Calculated properties

Calculations on Ge2Si6Ta2VW (space group I4mm, tetragonal) with PW91 (remark: doubtful: it includes the strain energy of another functional's geometry) yield an energy of mixing from WTaGeSi3 and VTaGeSi3 in the P4mm structure of -7.465 meV/atom.